Formula  Case  Method  Remark  Axial ¹⁸³W hyperfine coupling b (A∥ = a + 2b) [MHz]
m-HfO2  tungsten at the hafnium position complexed with a hydrogen interstitial, charge +1, spin 1, about C1 symmetry, nucleus: W with 7 O at 2.01 to 2.19 Å, part of the defect and with the most spin  r2SCAN on HSE06 geometries  transition-metal guests' couplings missed their lab check; the orbital term is left out, and may be large; the isotropic part lacks core polarization; in a test radical the isotropic part was over 25% off the all-electron value  9.33